With ωB97M-V//r²SCAN+rVV10 with a CCSD(T) cluster correction, we obtain for the reaction SiH2(g) + H* → SiH3* (insertion in a surface bond) at a surface Si atom on hydrogen-passivated silicon (111) surface (periodic surface cell, 1.15 nm²) (remark: not checked against measurements; a structure isn't fully relaxed) a reaction energy relative to the separated reactants of -2.77 eV.